compound & symmetry & system & method & remark & result & experimental value \\
\hline
RbTaF$_{6}$ & Fm$\bar{3}$m & - & LDA & - & average high-frequency dielectric constant 1.709; directionally averaged long-wavelength refractive index 1.307; double refraction (n$_{e}$ − n$_{o}$) 0.000 & - \\
Ni2CuAl3 & P2/m & - & HSE06 & - & average DOS within approximately ±0.4 eV of the Fermi level 0.233 states/eV per atom & - \\
Cd2AsBr & I-42d & - & HISS & - & computed E$_{g}$ 1.70 eV & - \\
anatase TiO2 & I41/amd & - & PBEsol & - & computed minimum direct band gap 2.440 eV & smallest direct gap = 3.5 eV (anatase) \\
Pt$_{10}$PdAu & C2/m & - & r2SCAN & - & average DOS within approximately ±0.4 eV of the Fermi level 1.348 states/eV per atom; G$_{VRH}$ 53.21 GPa; VRH-averaged elastic modulus E 149.2 GPa; maximum phonon frequency at Γ (simulation cell) 200.5 1/cm; mixing enthalpy with respect to Cmmm Pt$_{5}$Pd and Cmmm Pt$_{5}$Au 3.749 meV per atom; Poisson's ratio from the Hill-averaged bulk and shear moduli 0.402 & - \\
CsBi$_{2}$F$_{7}$ & Cmmm & -0.75% uniaxial strain along [001] & r2SCAN & - & strain-induced change in total energy 0.419 meV per atom; longitudinal stress in uniaxial tension (+) or compression (−) -0.905 GPa & - \\
BaAgZn$_{2}$ & R3m & - & HISS & - & average DOS within approximately ±0.2 eV of the Fermi level 0.457 states/eV per atom; average v$_{F}$ 6.967 10⁵ m/s & - \\
MgZrFe$_{4}$ & F$\bar{4}$3m & - & LDA & - & net spin moment 0.96 Bohr magnetons per atom & - \\
Pb$_{5}$S$_{4}$Se & I4/mmm & - & AM05 & doubtful: the gap is so narrow that the bands may be inverted & CBM effective mass 0.13 mₑ & - \\
Pt$_{4}$SiGe$_{3}$ & Cm & - & SCAN & doubtful: it includes the strain energy of another functional's geometry & formation energy -0.44 eV atom⁻¹ & - \\
FeGa2Te4 & P-42m & -3.6% uniaxial strain along [001], other dimensions held & HSE06 & not the ground state & maximum spin magnetic moment on a single atom 3.588 Bohr magnetons; strain-induced change in total energy 6.414 meV per atom; longitudinal stress in uniaxial tension (+) or compression (−) -1.869 GPa & - \\
TiMoGeC$_{3}$ & P3m1 & - & PET-OMat-S (machine-learned potential) & - & average volume per atom 12.8 A^3/atom & - \\
Na$_{4}$BaP$_{2}$ & R$\bar{3}$m & - & WC & - & incompressibility 31 GPa & - \\
ZrPtS$_{2}$Se$_{2}$ & Pm & - & BEEF-vdW & - & average volume per atom 24.2 A^3/atom & - \\
RbCl$_{2}$F & P4/mmm & +1% uniaxial strain along [100], other dimensions held & HSE06 & without LO-TO splitting & highest Γ-point phonon frequency 496 1/cm & - \\
Zn2ScIn3O8 & R-3m & - & MACE-MPA-0 (machine-learned potential) & - & formation energy -2.00 eV atom⁻¹ & - \\
CaSnC4N4S4 & C2 & on the lattice of CaPbC4N4S4 & r2SCAN & without LO-TO splitting & highest Γ-point phonon frequency 2127 1/cm & - \\
Cu2Ga2Se3S & C2 & - & r2SCAN & - & ρ$_{calc}$ 5.299 g cm⁻³; mean nearest-neighbour (NN) spacing 2.337 Å; lattice parameter a 12.24 Å; b lattice parameter 5.546 Å; unit cell dimension c 5.528 Å; conventional-cell β 116.5 ° & - \\
MgHgZn$_{2}$O$_{4}$ & Pmm2 & - & r2SCAN & doubtful & hole conductivity effective mass (directional harmonic mean) 1.796 mₑ & - \\
CdZn$_{5}$S$_{4}$Se$_{2}$ & P3m1 & at 1 GPa & PBEsol & without LO-TO splitting & highest Γ-point phonon frequency 344 1/cm & - \\
Pt3Zn & I4/mmm & - & r²SCAN+SOC & - & average DOS within approximately ±0.2 eV of the Fermi level 0.915 states/eV per atom; average v$_{F}$ 2.292 10⁵ m/s & - \\
BaSnWO6 & P312 & - & LDA & - & average high-frequency dielectric constant 4.097; directionally averaged long-wavelength refractive index 2.024; double refraction (n$_{e}$ − n$_{o}$) -0.271 & - \\
VRh & Pm$\bar{3}$m & - & MS-B86bl & - & net spin moment 0.96 Bohr magnetons per atom & - \\
In$_{3}$AlSb$_{2}$As$_{2}$ & R3m & -2.4% biaxial strain in the (0001) plane & PBEsol & - & average volume per atom 28.9 A^3/atom & - \\
MnFe2Ni & R-3m & - & r2SCAN & - & average volume per atom 12.2 A^3/atom & - \\
HfMo$_{2}$SiC$_{4}$ & P3m1 & - & PBEsol & - & incompressibility 208 GPa & - \\
Li5AlO4 & P2/m & - & PBEsol & - & Debye temperature from elastic constants 882.1 K & - \\
Ag2PbSiS2Se2 & Fmm2 & - & HSE06 & - & average volume per atom 25.2 A^3/atom & - \\
LiInSeTe & R3m & - & LDA & - & computed minimum direct band gap 0.761 eV & - \\
ZrTiB$_{4}$ & P6/mmm & - & LDA & - & average volume per atom 9.0 A^3/atom & - \\
KAg$_{2}$YCl$_{6}$ & R$\bar{3}$ & - & evGW@r²SCAN & - & computed minimum direct band gap 6.519 eV & - \\
Cu$_{3}$Sb & I4/mmm & on the lattice of Ni3Sb & r²SCAN+rVV10 & - & computed E$_{g}$ 0.00 eV & - \\